At the r²SCAN level, rhombohedral Sc-Ni-Au compound ScNi8Au3 [R3m] shows a NN Ni–Ni separation of 2.38 angstrom, a shortest Ni–Au bond length of 2.77 angstrom and a shortest Sc–Ni bond length of 2.78 angstrom. At the r²SCAN level, cubic barium copper sulfide BaCu3S3 [Pm-3n] shows a shortest Cu–S bond length of 2.29 angstrom and a shortest Ba–Cu bond length of 3.61 angstrom.